Calculated properties

| Formula | Case | Functional | Remark | Change in adsorption energy from the clean surface (positive if weaker) [eV] |
|---|---|---|---|---|
| CH$_{3}$OH on Mo(321) precovered with 1.2 ethylbenzene molecules per nm² | 1.67 nm² cell, PhEt: ethylbenzene | optB88-vdW//rev-vdW-DF2 | the same calculation in rev-vdW-DF2 missed its lab check on clean surfaces; the clean surface's cell may differ in width | 0.09 |
| NH2 adsorbed on Rh(111) precovered with 1.9 (MeCp) per nm² | 1.57 nm² cell | RPBE//rev-vdW-DF2 | the same calculation in rev-vdW-DF2 missed its lab check on clean surfaces; the clean surface's cell may differ in width | 0.14 |
| atomic O adsorbed on Ru(0001) precovered with 1.3 cod per nm² | 1.59 nm² cell, cod: 1,5-cyclooctadiene | RPBE//rev-vdW-DF2 | the same calculation in rev-vdW-DF2 missed its lab check on clean surfaces; the clean surface's cell may differ in width | 0.09 |